Relaxed structures from a DFT study of an O vacancy near the interface of ZrO2/SiO2 on Si(001)

They can include metastable forms and reference structures, such as a clean host or a free molecule. Learned potentials proposed many of the starting structures, and made any amorphous part.

A periodic cell (H4O129Si122Zr33, charge +2), relaxed in r2SCAN:
288
Lattice="10.8885 0 0 0 10.8885 0 1.0815 -0.3679 38.1182" pbc="T T T"
O 2.845 2.675 0.105
O 8.291 8.062 0.174
Si 4.009 3.811 0.319
Si 1.937 6.977 0.343
Si 9.405 9.245 0.317
Si 1.576 1.693 0.432
Si 4.042 9.301 0.378
Si 7.184 6.914 0.513
Si 7.492 1.759 0.551
Si 9.16 3.543 0.593
Si 0.209 8.105 1.544
Si 2.799 -0.013 1.597
Si 8.43 -0.008 1.742
Si 5.655 2.731 1.654
Si 2.978 5.421 1.715
Si 5.59 8.145 1.722
Si 8.29 5.336 1.812
Si 0.075 2.73 1.853
Si 4.241 1.327 2.968
Si 9.755 6.757 3.009
Si 1.5 9.49 3.001
Si 6.979 9.53 3.05
Si 1.523 4.121 3.081
Si 4.301 6.766 3.121
Si 9.754 1.266 3.202
Si 6.9 4.059 3.167
Si 5.594 -0.008 4.395
Si 2.902 2.699 4.374
Si 8.368 8.135 4.372
Si 2.885 8.156 4.393
Si 8.324 2.675 4.456
Si 5.611 5.432 4.531
Si 0.188 5.461 4.456
Si 0.228 10.803 4.496
Si 1.579 1.341 5.794
Si 6.953 1.331 5.792
Si 4.222 4.047 5.806
Si 9.706 4.065 5.791
Si 1.543 6.817 5.796
Si 7.024 6.805 5.808
Si 4.253 9.512 5.777
Si 9.703 9.469 5.801
Si 8.338 -0.028 7.127
Si 5.613 2.705 7.149
Si 11.082 2.704 7.144
Si 2.889 5.444 7.146
Si 5.638 8.166 7.15
Si 2.925 -0.006 7.174
Si 8.366 5.429 7.176
Si 11.068 8.137 7.174
Si 9.694 1.34 8.49
Si 4.291 1.359 8.54
Si 1.54 4.093 8.509
Si 6.975 4.061 8.512
Si 4.272 6.786 8.506
Si 1.543 9.508 8.514
Si 7.004 9.524 8.521
Si 9.719 6.789 8.553
Si 11.037 -0.035 9.849
Si 5.675 0.01 9.888
Si 8.331 2.693 9.869
Si 2.936 2.768 9.859
Si 5.63 5.43 9.88
Si 11.079 5.429 9.904
Si 2.931 8.163 9.871
Si 8.349 8.164 9.9
Si 1.542 1.366 11.098
Si 9.667 4.072 11.218
Si 1.567 6.811 11.241
Si 6.97 6.803 11.245
Si 4.332 9.523 11.217
Si 7.012 1.348 11.308
Si 4.301 4.092 11.295
Si 9.689 9.528 11.292
Si 2.95 0.074 12.429
Si 11.048 2.649 12.462
Si 2.953 5.508 12.629
Si 8.326 5.455 12.601
Si 11.098 8.172 12.606
Si 8.319 -0.04 12.726
Si 5.668 2.722 12.683
Si 5.665 8.176 12.653
Si 1.519 4.036 13.74
Si 1.652 9.606 13.789
Si 4.269 1.304 13.953
Si 9.773 1.327 13.969
Si 9.721 6.815 13.959
Si 7.002 4.117 14.062
Si 4.239 6.916 14.074
Si 6.988 9.481 14.179
Si 2.625 2.518 15.091
Si 10.932 5.187 15.097
Si 0.556 0.2 15.206
Si 8.727 2.983 15.227
Si 5.848 5.778 15.334
Si 3.269 8.771 15.255
Si 5.082 10.397 15.27
Si 8.232 7.854 15.485
O 1.568 1.403 15.67
O 9.842 4.096 15.741
O 7.06 6.767 15.816
H 0.834 5.819 16.18
O 3.087 3.337 16.432
O 8.182 2.23 16.585
O 11.201 10.275 16.625
H 5.355 -0.057 16.674
O 2.489 8.658 16.741
O 5.109 5.438 16.759
O 8.899 8.121 16.99
Si 1.287 9.379 17.572
Si 2.625 3.408 17.97
O 6.527 3.649 17.998
O 10.037 5.952 18.04
Si 7.89 2.786 18.063
O 1.101 4.007 18.113
Si 5.321 4.71 18.162
Si 9.784 7.545 18.219
O 11.217 8.286 18.296
O 2.702 1.929 18.611
O 9.266 3.506 18.589
O 3.849 4.232 18.685
Si 10.54 4.537 18.651
O 1.974 10.273 18.753
O 7.472 1.596 19.061
O 5.912 5.665 19.354
Si 2.085 0.787 19.537
O 9.004 7.773 19.68
O 0.597 1.316 19.953
O 6.67 10.169 20.051
O 10.787 4.806 20.241
Si 7.56 0.629 20.317
O 9.144 0.3 20.521
Si 6.391 5.264 20.839
O 2.953 0.623 20.912
Si 10.417 1.079 21.104
O 7.853 4.65 21.143
Si 9.206 8.048 21.26
Zr 5.995 8.866 21.334
O 5.339 4.198 21.508
O 6.349 6.71 21.603
O 10.376 9.019 21.63
O 7.112 1.269 21.737
Zr 9.768 4.542 21.819
O 3.291 5.809 21.761
O 10.052 2.465 21.947
O 4.158 8.296 22.049
O 7.857 8.63 22.091
O 2.908 3.203 22.235
O 9.355 6.66 22.158
O 1.56 7.726 22.242
Si 3.955 4.421 22.265
O 11.07 0.341 22.41
Si 3.027 7.222 22.479
O 5.37 10.362 22.654
Zr 3.191 1.077 22.801
O 11.319 4.871 23.226
Zr 0.691 9.273 23.179
Zr 7.59 6.653 23.389
O 2.585 10.024 23.39
Zr 6.626 0.901 23.615
O 4.946 2.005 23.731
O 1.64 1.882 23.828
O 3.911 4.647 23.93
Zr 10.463 1.626 23.999
O 6.475 5.019 23.971
O 8.438 2.082 24.111
O 8.875 4.911 24.053
Zr 1.909 3.901 24.199
O 3.326 7.241 24.158
O 5.899 7.631 24.187
Zr 4.444 9.235 24.204
O 11.444 7.879 24.768
O 10.672 -0.175 24.862
Zr 10.431 6.044 24.862
O 8.725 7.467 24.898
O 6.26 10.168 24.981
Zr 7.542 3.682 25.146
Zr 5.056 5.975 25.14
O 3.735 0.361 25.226
O 11.027 3.185 25.348
O 1.409 5.528 25.577
O 6.65 1.704 25.706
Zr 4.592 2.195 25.87
O 2.771 3.084 25.985
Zr 2.126 7.396 26.082
O 3.732 8.795 26.146
O 5.62 4.028 26.194
O 6.728 6.248 26.478
O 8.619 9.837 26.623
O 3.75 6.106 26.662
O 9.83 6.038 26.795
Zr 6.776 -0.234 26.861
Zr 8.271 7.622 26.884
Zr 10.518 10.508 26.892
O 1.275 9.224 26.986
O 1.56 0.904 27.113
O 8.097 3.808 27.084
Zr 3.078 10.495 27.061
O 10.007 1.583 27.156
Zr 1.034 2.829 27.159
O 4.832 0.822 27.506
O 6.521 8.824 27.729
Zr 6.455 4.879 28.117
O 1.825 6.989 28.198
O 9.936 8.087 28.186
O 7.389 1.025 28.448
Zr 8.761 2.491 28.448
O 2.266 4.005 28.403
O 10.556 3.941 28.6
Zr 3.32 5.713 28.643
O 7.97 6.251 28.698
O 4.83 3.547 28.805
Zr 9.891 6.041 28.969
O 5.257 6.401 28.952
O 2.834 9.663 29.014
Zr 0.842 8.623 29.119
O 10.743 10.515 29.067
Zr 5.712 1.782 29.529
O 7.309 3.428 29.573
Zr 5.84 8.312 29.607
O 1.024 2.193 29.707
O 3.749 1.359 29.995
O 5.481 10.414 29.967
Zr 2.833 3.126 30.195
Si 10.798 3.509 30.267
O 10.998 7.136 30.352
O 9.678 2.225 30.476
O 3.249 5.192 30.577
O 7.414 8.099 30.649
O 9.623 4.673 30.664
Zr 3.605 10.264 30.743
Zr 11.1 0.505 30.848
O 4.328 8.333 31.037
O 1.1 9.458 31.056
O 1.102 4.001 31.308
O 5.761 2.523 31.455
Zr 8.216 3.455 31.822
O 2.031 0.822 31.86
O 7.021 4.992 32.245
Si 7.678 8.287 32.237
O 9.871 -0.107 32.299
O 3.434 3.265 32.303
Zr 11.101 8.133 32.34
O 7.857 1.578 32.423
O 2.11 7.097 32.478
O 9.147 7.712 32.503
Zr 2.484 5.063 32.585
O 7.452 9.84 32.576
Si 4.829 2.555 32.764
O 3.217 9.776 32.938
Si 8.402 0.195 33.01
O 6.399 7.537 33.005
O 4.316 1.053 33.149
O 9.679 3.47 33.217
O 4.621 5.853 33.181
Zr 3.919 7.852 33.17
Si 2.805 0.435 33.26
Si 6.286 5.887 33.346
O 5.427 3.321 34.06
O 11.095 8.776 34.178
O 1.925 0.728 34.532
O 2.098 5.202 34.493
O 8.317 0.214 34.625
O 7.11 5.77 34.73
Si 9.934 3.438 34.83
O 3.234 7.514 34.964
O 11.456 2.834 35.213
O 9.646 4.957 35.341
O 9.122 7.492 35.417
O 3.438 2.555 35.475
O 8.7 2.611 35.49
Si 1.905 1.945 35.643
Si 5.077 2.778 35.601
Si 2.225 6.385 35.625
Si 10.602 8.17 35.614
Si 7.801 1.287 35.742
O 6.171 1.548 35.68
Si 8.448 6.022 35.662
O 11.653 6.983 35.921
O 5.411 3.787 36.821
O 10.706 9.251 36.823
O 2.726 5.806 37.04
O 1.834 1.251 37.092
O 8.158 0.739 37.2
O 7.875 5.903 37.164
H 5.764 9.507 37.278
H 10.705 3.614 37.376
O 4.051 7.789 37.981

A periodic cell (H4O129Si122Zr33, charge +2), relaxed in HSE06:
288
Lattice="10.8885 0 0 0 10.8885 0 1.0815 -0.3679 38.1182" pbc="T T T"
O 2.852 2.681 0.101
O 8.302 8.076 0.179
Si 4.01 3.82 0.311
Si 9.413 9.259 0.306
Si 1.585 1.703 0.432
Si 1.951 7.013 0.356
Si 4.058 9.328 0.399
Si 7.205 6.926 0.523
Si 7.504 1.797 0.57
Si 9.165 3.567 0.623
Si 0.215 8.13 1.55
Si 2.808 0.008 1.612
Si 8.435 0.005 1.733
Si 5.656 2.752 1.661
Si 2.986 5.437 1.71
Si 5.604 8.156 1.727
Si 8.301 5.359 1.837
Si 0.089 2.742 1.854
Si 4.25 1.345 2.977
Si 9.771 6.779 3.019
Si 1.507 9.508 3.008
Si 1.536 4.136 3.081
Si 4.313 6.774 3.121
Si 6.992 9.542 3.05
Si 9.761 1.276 3.196
Si 6.903 4.075 3.174
Si 5.604 0.003 4.393
Si 2.911 2.715 4.378
Si 8.332 2.685 4.45
Si 2.894 8.166 4.389
Si 8.379 8.151 4.376
Si 5.617 5.445 4.538
Si 0.2 5.472 4.456
Si 0.234 10.818 4.499
Si 6.963 1.34 5.789
Si 1.587 1.354 5.794
Si 4.231 4.058 5.81
Si 9.714 4.074 5.785
Si 1.555 6.828 5.794
Si 7.034 6.817 5.809
Si 4.263 9.522 5.773
Si 9.713 9.482 5.803
Si 8.346 -0.018 7.125
Si 5.622 2.712 7.146
Si 11.088 2.714 7.14
Si 2.896 5.454 7.145
Si 5.645 8.175 7.146
Si 2.933 0.002 7.167
Si 8.375 5.436 7.17
Si 11.078 8.145 7.17
Si 9.702 1.349 8.486
Si 4.299 1.364 8.534
Si 1.547 4.101 8.503
Si 6.984 4.068 8.506
Si 4.281 6.795 8.502
Si 9.729 6.795 8.546
Si 1.554 9.515 8.508
Si 7.013 9.532 8.515
Si 11.044 -0.031 9.838
Si 2.943 2.774 9.848
Si 5.683 0.013 9.881
Si 8.337 2.699 9.863
Si 5.638 5.434 9.87
Si 11.088 5.434 9.896
Si 2.94 8.171 9.867
Si 8.357 8.167 9.889
Si 1.549 1.37 11.085
Si 9.675 4.078 11.209
Si 1.576 6.814 11.232
Si 6.978 6.805 11.233
Si 4.344 9.524 11.213
Si 7.018 1.35 11.3
Si 4.307 4.097 11.284
Si 9.696 9.53 11.279
Si 2.96 0.081 12.413
Si 11.052 2.649 12.447
Si 2.962 5.512 12.619
Si 8.334 5.46 12.588
Si 5.676 8.171 12.647
Si 11.103 8.172 12.591
Si 8.325 -0.043 12.711
Si 5.672 2.725 12.669
Si 1.524 4.038 13.721
Si 1.664 9.604 13.762
Si 4.273 1.309 13.94
Si 9.726 6.817 13.948
Si 9.778 1.323 13.95
Si 7.011 4.118 14.041
Si 4.255 6.909 14.071
Si 7.001 9.475 14.167
Si 2.623 2.52 15.078
Si 10.928 5.178 15.077
Si 0.565 0.193 15.177
Si 8.724 2.973 15.211
Si 3.283 8.771 15.227
Si 5.092 10.396 15.241
Si 5.866 5.766 15.334
Si 8.243 7.851 15.488
O 1.568 1.4 15.631
O 9.837 4.089 15.703
O 7.068 6.768 15.797
H 0.82 5.8 16.171
O 3.055 3.338 16.425
H 5.364 -0.066 16.645
O 8.178 2.223 16.567
O 11.216 10.267 16.592
O 2.506 8.664 16.71
O 5.162 5.395 16.765
O 8.906 8.104 16.995
Si 1.304 9.379 17.543
Si 2.607 3.409 17.967
O 6.498 3.555 18.023
Si 7.894 2.745 18.059
O 1.093 4.017 18.128
O 10.054 5.954 18.061
Si 5.333 4.66 18.171
Si 9.805 7.545 18.225
O 11.239 8.284 18.263
O 2.672 1.932 18.604
O 9.25 3.512 18.557
O 3.842 4.222 18.668
Si 10.527 4.529 18.667
O 1.985 10.274 18.722
O 7.545 1.534 19.057
O 5.936 5.593 19.369
Si 2.071 0.778 19.523
O 9.063 7.788 19.697
O 0.573 1.27 19.942
O 6.677 10.139 20.079
Si 7.566 0.597 20.344
O 10.741 4.759 20.263
O 9.141 0.26 20.602
O 2.942 0.623 20.892
Si 6.378 5.219 20.872
Si 10.431 1.046 21.129
O 7.833 4.604 21.202
Si 9.224 8.021 21.288
Zr 6.002 8.824 21.346
O 5.297 4.18 21.531
O 6.342 6.678 21.606
O 7.083 1.26 21.74
O 10.362 8.994 21.737
O 3.271 5.806 21.787
Zr 9.75 4.507 21.853
O 10.064 2.431 21.969
O 4.168 8.282 22.059
O 7.857 8.57 22.091
O 2.857 3.197 22.247
O 9.359 6.619 22.163
Si 3.908 4.405 22.279
O 1.573 7.736 22.278
O 11.138 0.331 22.418
Si 3.036 7.222 22.504
O 5.454 10.278 22.689
Zr 3.127 1.081 22.779
Zr 0.721 9.273 23.224
O 11.288 4.817 23.271
Zr 7.591 6.649 23.395
O 2.626 10.024 23.406
Zr 6.604 0.885 23.617
O 4.883 1.93 23.7
O 1.632 1.871 23.852
O 3.877 4.613 23.943
Zr 10.462 1.612 24.009
O 6.481 5.032 23.96
O 8.431 2.06 24.115
O 8.866 4.913 24.073
O 3.345 7.225 24.18
O 5.897 7.621 24.187
Zr 4.475 9.228 24.236
Zr 1.877 3.872 24.269
Zr 10.428 6.066 24.849
O 11.478 7.878 24.803
O 10.638 -0.183 24.866
O 8.722 7.468 24.895
O 6.255 10.185 25.038
Zr 7.541 3.662 25.141
Zr 5.039 5.952 25.102
O 3.739 0.342 25.284
O 11.016 3.093 25.394
O 1.383 5.515 25.592
O 6.609 1.718 25.661
Zr 4.567 2.199 25.834
O 2.747 3.053 26.028
O 5.63 4.046 26.085
Zr 2.146 7.348 26.135
O 3.708 8.783 26.165
O 6.706 6.301 26.474
O 3.767 6.049 26.666
O 9.795 6.061 26.749
O 8.655 9.786 26.674
Zr 6.855 -0.209 26.899
Zr 8.324 7.597 26.895
Zr 10.556 10.496 26.903
O 1.5 0.821 27.02
O 1.273 9.159 27.044
O 8.021 3.757 27.105
Zr 3.059 10.483 27.058
O 9.97 1.533 27.278
Zr 0.982 2.767 27.255
O 4.801 0.885 27.515
O 6.532 8.863 27.757
Zr 6.475 4.956 28
O 1.9 6.915 28.243
O 9.974 7.953 28.249
O 7.377 1.132 28.406
O 10.435 4.002 28.399
Zr 8.92 2.641 28.534
O 2.272 3.833 28.47
O 4.955 3.631 28.597
Zr 3.353 5.536 28.645
O 8.011 6.176 28.689
Zr 9.935 5.941 28.986
O 5.214 6.401 28.987
Zr 0.843 8.549 29.138
O 2.79 9.716 29.057
O 10.65 10.387 29.053
Zr 5.635 1.861 29.332
O 0.971 1.902 29.524
Zr 5.783 8.322 29.573
O 7.305 3.389 29.651
O 5.437 10.449 29.882
O 3.752 1.475 30.032
Zr 2.444 2.973 30.318
O 11.056 7.036 30.39
O 3.093 5.053 30.574
O 7.33 8.102 30.639
Zr 3.637 10.348 30.706
Zr 11.006 0.487 30.76
O 9.705 2.381 30.799
O 9.422 4.821 30.916
O 4.347 8.429 31.085
O 0.967 9.442 31.073
O 5.716 2.574 31.428
Si 10.354 3.707 31.606
Zr 7.673 3.379 31.656
O 1.039 3.933 31.666
O 1.941 0.91 31.805
Si 7.637 8.356 32.202
O 9.784 0.009 32.29
O 3.385 3.231 32.34
O 6.908 5.046 32.295
Zr 11.085 8.078 32.31
O 2.159 7.111 32.477
O 9.112 7.805 32.464
O 7.389 9.911 32.516
O 7.739 1.658 32.61
Si 4.769 2.517 32.743
Zr 2.673 5.115 32.652
O 3.069 9.814 32.884
Si 8.347 0.232 33.028
O 6.386 7.616 33.038
O 4.266 1.001 33.055
O 9.813 3.499 33.139
Si 2.708 0.476 33.193
O 4.604 5.93 33.219
Zr 3.868 7.972 33.168
Si 6.262 5.995 33.396
O 5.399 3.271 34.03
O 11.095 8.742 34.15
O 1.887 0.779 34.498
O 2.134 5.243 34.52
O 8.283 0.144 34.647
Si 9.982 3.449 34.817
O 7.088 5.829 34.763
O 3.225 7.584 34.967
O 11.481 2.874 35.217
O 8.736 2.575 35.327
O 9.612 4.956 35.261
O 9.135 7.494 35.417
O 3.455 2.53 35.469
Si 1.921 1.952 35.643
Si 5.088 2.763 35.592
Si 2.241 6.437 35.634
Si 10.615 8.18 35.599
Si 7.822 1.282 35.712
O 6.196 1.555 35.671
Si 8.45 6.043 35.665
O 11.655 6.993 35.933
O 5.414 3.778 36.806
O 10.71 9.258 36.811
O 2.748 5.862 37.046
O 1.843 1.258 37.085
O 8.21 0.834 37.188
O 7.926 5.887 37.174
H 5.78 9.538 37.301
H 10.665 3.624 37.384
O 4.064 7.825 38.005

A periodic cell (H4O129Si122Zr33, charge +1, net moment 1 μB), relaxed in HSE06:
288
Lattice="10.8885 0 0 0 10.8885 0 1.0815 -0.3679 38.1182" pbc="T T T"
O 2.854 2.663 0.133
O 8.309 8.067 0.233
Si 4.015 3.802 0.302
Si 9.427 9.244 0.327
Si 1.586 1.68 0.425
Si 1.946 6.997 0.352
Si 4.064 9.307 0.403
Si 7.225 6.899 0.539
Si 7.524 1.786 0.555
Si 9.181 3.558 0.628
Si 2.815 -0.01 1.615
Si 5.668 2.735 1.65
Si 0.227 8.116 1.567
Si 8.442 -0.003 1.738
Si 2.991 5.422 1.704
Si 5.611 8.133 1.73
Si 0.097 2.721 1.859
Si 8.318 5.339 1.86
Si 4.261 1.331 2.974
Si 9.784 6.765 3.035
Si 1.517 9.495 3.019
Si 1.546 4.12 3.079
Si 4.316 6.757 3.123
Si 6.998 9.528 3.051
Si 9.765 1.264 3.205
Si 6.909 4.053 3.179
Si 5.612 -0.011 4.396
Si 2.922 2.702 4.378
Si 8.386 8.14 4.382
Si 2.904 8.152 4.397
Si 8.338 2.671 4.461
Si 5.623 5.43 4.539
Si 0.213 5.454 4.464
Si 0.241 10.807 4.506
Si 1.595 1.345 5.798
Si 6.969 1.325 5.797
Si 4.237 4.046 5.815
Si 9.722 4.063 5.793
Si 1.564 6.814 5.803
Si 7.039 6.805 5.812
Si 4.271 9.51 5.779
Si 9.719 9.47 5.811
Si 8.353 -0.03 7.135
Si 0.208 2.704 7.148
Si 2.941 -0.007 7.173
Si 5.629 2.701 7.152
Si 2.905 5.442 7.154
Si 8.382 5.427 7.176
Si 11.085 8.134 7.177
Si 5.654 8.165 7.152
Si 9.71 1.339 8.494
Si 4.304 1.357 8.542
Si 1.553 4.092 8.513
Si 6.991 4.059 8.513
Si 4.288 6.786 8.51
Si 1.56 9.507 8.515
Si 7.019 9.522 8.525
Si 9.734 6.786 8.555
Si 11.052 -0.038 9.847
Si 5.689 0.008 9.889
Si 8.346 2.691 9.871
Si 2.949 2.766 9.861
Si 5.645 5.427 9.878
Si 11.093 5.426 9.906
Si 2.947 8.164 9.873
Si 8.363 8.158 9.902
Si 1.554 1.363 11.098
Si 9.681 4.07 11.222
Si 1.583 6.809 11.239
Si 6.983 6.797 11.245
Si 4.347 9.522 11.221
Si 7.025 1.346 11.309
Si 4.314 4.093 11.295
Si 9.704 9.524 11.289
Si 2.963 0.074 12.429
Si 11.06 2.644 12.463
Si 8.337 5.449 12.602
Si 2.969 5.512 12.628
Si 11.112 8.167 12.602
Si 8.333 -0.046 12.719
Si 5.68 2.723 12.681
Si 5.68 8.172 12.652
Si 1.535 4.036 13.733
Si 1.666 9.601 13.783
Si 4.28 1.308 13.95
Si 9.781 1.319 13.966
Si 9.732 6.811 13.953
Si 7.013 4.113 14.063
Si 4.257 6.92 14.078
Si 7.008 9.471 14.171
Si 2.634 2.522 15.095
Si 10.935 5.176 15.086
Si 0.567 0.192 15.197
Si 8.727 2.965 15.234
Si 5.864 5.777 15.34
Si 3.289 8.782 15.253
Si 5.104 10.398 15.25
Si 8.254 7.85 15.491
O 1.573 1.402 15.629
O 9.843 4.085 15.705
O 7.077 6.767 15.799
H 0.829 5.8 16.175
O 3.061 3.324 16.447
O 8.198 2.213 16.593
O 11.231 10.285 16.62
H 5.384 -0.061 16.651
O 2.525 8.699 16.741
O 5.127 5.438 16.758
O 8.928 8.115 16.984
Si 1.321 9.407 17.585
O 6.509 3.614 17.947
Si 2.612 3.411 17.993
Si 7.887 2.779 18.071
O 1.097 4.024 18.133
O 10.07 5.971 18.053
Si 5.331 4.694 18.161
Si 9.816 7.561 18.23
O 11.251 8.299 18.274
O 2.684 1.945 18.648
O 9.25 3.538 18.559
O 3.85 4.239 18.668
Si 10.534 4.548 18.681
O 1.992 10.3 18.767
O 7.475 1.618 19.098
O 5.945 5.623 19.346
Si 2.084 0.801 19.593
O 9.053 7.811 19.68
O 0.579 1.3 19.974
O 6.645 10.195 20.081
O 10.749 4.789 20.266
Si 7.54 0.649 20.368
O 9.126 0.317 20.546
Si 6.373 5.28 20.865
O 2.943 0.654 20.961
Si 10.401 1.086 21.134
O 7.826 4.661 21.191
Si 9.221 8.066 21.271
Zr 5.986 8.902 21.38
O 5.283 4.247 21.514
O 6.337 6.752 21.567
O 3.25 5.854 21.75
O 10.373 9.036 21.68
O 7.091 1.273 21.783
Zr 9.745 4.546 21.863
O 10.032 2.475 21.963
O 4.149 8.332 22.024
O 9.358 6.667 22.146
O 7.861 8.63 22.077
O 1.564 7.796 22.246
O 2.871 3.231 22.266
Si 3.896 4.463 22.272
O 11.056 0.36 22.434
Si 3.021 7.27 22.475
O 5.365 10.377 22.7
Zr 3.197 1.133 22.863
Zr 0.702 9.317 23.209
O 11.284 4.826 23.268
Zr 7.586 6.705 23.373
O 2.599 10.067 23.452
Zr 6.557 0.937 23.674
O 4.915 2.037 23.745
O 1.62 1.889 23.839
O 3.85 4.71 23.921
O 6.468 5.108 23.907
Zr 10.445 1.654 24.019
O 8.853 4.936 24.036
O 8.398 2.104 24.128
O 5.883 7.682 24.146
O 3.326 7.279 24.151
Zr 4.449 9.276 24.243
Zr 1.894 3.883 24.28
Zr 10.412 6.075 24.845
O 11.452 7.891 24.762
O 10.614 -0.147 24.855
O 8.709 7.481 24.881
O 6.254 10.191 25.025
Zr 7.515 3.709 25.092
Zr 5.022 6.013 25.074
O 3.772 0.427 25.313
O 11.022 3.123 25.398
O 1.378 5.544 25.58
O 6.596 1.721 25.74
O 2.753 3.078 26.03
O 5.623 4.111 25.986
Zr 4.616 2.267 26.121
Zr 2.116 7.378 26.095
O 3.691 8.796 26.143
O 6.691 6.292 26.444
O 8.637 9.777 26.646
O 3.748 6.082 26.658
O 9.78 6.059 26.731
Zr 6.826 -0.237 26.906
Zr 8.298 7.602 26.89
Zr 10.518 10.521 26.886
O 1.488 0.841 27.01
O 1.229 9.173 26.999
Zr 3.031 10.481 27.04
O 8.006 3.756 27.061
O 9.96 1.562 27.25
Zr 0.984 2.782 27.27
O 4.844 0.681 27.576
O 6.528 8.812 27.761
Zr 6.436 4.904 27.936
O 5.056 3.25 28.23
O 1.826 6.94 28.208
O 9.909 7.964 28.222
O 7.43 1.056 28.434
O 10.426 4.011 28.392
Zr 8.899 2.653 28.507
O 2.318 3.844 28.469
Zr 3.249 5.609 28.642
O 7.967 6.139 28.654
Zr 9.894 5.955 28.987
O 5.192 6.286 28.962
O 2.771 9.688 29.004
O 10.609 10.414 29.02
Zr 11.672 8.58 29.114
Zr 5.676 1.698 29.383
O 0.989 1.916 29.49
O 7.26 3.366 29.625
Zr 5.775 8.248 29.578
O 5.442 10.372 29.942
O 3.748 1.423 30.034
O 10.992 7.093 30.345
Zr 2.462 2.967 30.35
O 3.172 5.026 30.554
O 7.324 8.051 30.639
Zr 11.008 0.515 30.729
Zr 3.585 10.275 30.69
O 9.699 2.385 30.774
O 9.394 4.815 30.889
O 4.272 8.318 30.998
O 0.991 9.492 31.002
O 5.703 2.557 31.422
Zr 7.671 3.358 31.631
Si 10.36 3.722 31.572
O 1.036 3.957 31.585
O 1.908 0.945 31.804
Si 7.656 8.313 32.202
O 9.809 -0.03 32.269
O 3.362 3.216 32.345
O 6.973 5.009 32.339
Zr 11.073 8.17 32.322
O 1.897 7.102 32.501
O 9.12 7.753 32.472
O 7.42 9.878 32.491
O 7.761 1.625 32.571
Si 4.74 2.496 32.734
Zr 2.735 5.185 32.673
O 3.014 9.786 32.785
Si 8.367 0.201 33.001
O 4.254 0.974 33.046
O 9.851 3.493 33.118
O 6.443 7.576 33.05
Zr 3.8 7.832 33.126
Si 2.699 0.434 33.161
O 4.693 5.855 33.301
Si 6.321 5.971 33.434
O 5.408 3.216 34.025
O 11.044 8.822 34.181
O 1.909 0.726 34.496
O 8.304 0.132 34.625
O 2.148 5.177 34.55
Si 10.015 3.432 34.789
O 7.142 5.792 34.804
O 3.207 7.546 34.973
O 11.494 2.825 35.218
O 8.758 2.567 35.301
O 9.666 4.933 35.276
O 3.475 2.476 35.49
O 9.147 7.484 35.463
Si 1.937 1.905 35.626
Si 5.103 2.727 35.579
Si 2.233 6.4 35.619
Si 10.623 8.186 35.603
Si 7.853 1.271 35.689
O 6.227 1.535 35.689
Si 8.502 6.015 35.684
O 11.653 6.987 35.914
O 5.414 3.745 36.803
O 10.724 9.241 36.845
O 1.851 1.23 37.087
O 2.716 5.848 37.063
O 8.257 0.828 37.17
O 7.986 5.84 37.202
H 5.789 9.521 37.311
H 10.693 3.626 37.398
O 4.068 7.806 38.019
